Computed values

When a surface N atom (bonded to H and Si, and to Si of the adsorbate; donating an H bond to N; level with the adsorbate-free surface's top heavy atom) beside the adsorbed product of the step N-SiCl3* + NH3 → N-SiCl2(NH2)* + HCl (earlier: SiCl4 binds at N-H and loses Cl as HCl) on β-Si3N4 (0001) facet functionalized with NH2 at 6.0/nm² and NH at 6.0/nm² (surface concentration Γ = 0.67 nm⁻²) is calculated with HSE06 ΔSCF on r²SCAN+rVV10 geometries (remark: its lab check passed, but had no case like this; the product may have lower forms), the N 1s XPS binding energy referred to the vacuum level of the surface before adsorption and calibrated to a single measured peak is 401.50 eV and the N 1s relative binding energy (substrate line set to zero) is 1.06 eV.
We ran r²SCAN ΔSCF on r²SCAN+rVV10 geometries on an N atom (in C3H10N, which has no bond to the surface; bonded to 2 H and 2 C; donating 2 H bonds to O) of reacted HNEtMe (turned into C3H10N (with H from the slab, with no bond to the surface)) on α-cristobalite SiO2(101) with 4.9 single silanols per nm² (coverage 0.61 per nm²) (remark: its lab check passed, but had no case like this; other products may be lower) and found that its N 1s XPS binding energy referred to the vacuum level of the surface before adsorption and calibrated to a single measured peak is 406.84 eV.